Computed values

2H-WSe2 (P63/mmc) with V on 12.5% of the W sites (2.0×10²¹ cm⁻³), bulk layered crystal, periodic array of neutral dopants, at the undoped r2SCAN+rVV10 lattice, no spin-orbit coupling by LAK on r2SCAN+rVV10 geometries (remark: not checked against measurements) -> mean energy of the majority-spin V d level in the valence band (above the valence band edge) -0.81 eV, bottom of the majority-spin V d level in the valence band (above the valence band edge) -1.12 eV, top of the majority-spin V d level in the valence band (above the valence band edge) -0.18 eV, filling of the majority-spin V d level in the valence band 94 %, share on V of the majority-spin V d level in the valence band 34 %